formula	space group	method	vib. free energy (50 K) [meV atom⁻¹]	vib. free energy (100 K) [meV atom⁻¹]	vib. free energy (200 K) [meV atom⁻¹]	vib. free energy (298 K) [meV atom⁻¹]	vib. free energy (600 K) [meV atom⁻¹]	vib. free energy (1000 K) [meV atom⁻¹]
WMo$_3$Se$_4$S$_4$	P3m1	r2SCAN+rVV10	45	43	31	9	-97	-297